compound	space group	system	functional	remark	energy relative to the C2/m order with 50% unlike pairs [meV/atom]
Hf3CN2	C2/m	-	PET-OMat-S (machine-learned potential)	-	3.665
Ta2Mo4C3	Cm	-	N12	doubtful: it includes the strain energy of another functional's geometry	-4.988
Rh6PdCu	C2	-	OFR2	doubtful: it includes the strain energy of another functional's geometry	-0.202
TiNiAl6	C2/m	C2/m order with 83% unlike pairs	BLYP	doubtful: it includes the strain energy of another functional's geometry	-0.342